{"compound": "HgTe", "space_group": "F-43m, no. 216", "system": "temperature: 300", "method": "Boltzmann equation in the hybrid HSE06", "mean relative phonon linewidth at 300 K (BTE, HSE06) [%]": 4.89, "relative coherence contribution to the lattice thermal conductivity at 300 K (BTE, HSE06) [%]": 3.01}
{"compound": "Tl2CdSnTe4", "space_group": "I-42m, no. 121", "method": "Boltzmann equation in the hybrid HSE06", "mean relative phonon linewidth at 300 K (BTE, HSE06) [%]": 19.30}